{"compound": "gallium nitride", "system": "Li–Fe defect pair (Li_Ga–Fe_Ga), charge -2, Cs symmetry, local vibrational mode: the 7th highest of 9, in a phonon gap", "method": "r2SCAN", "remark": "its lab check passed, but had no case like this", "isotope shift of the harmonic wavenumber (⁶Li in place of ⁷Li at the defect's Li) [cm-1]": 8.5}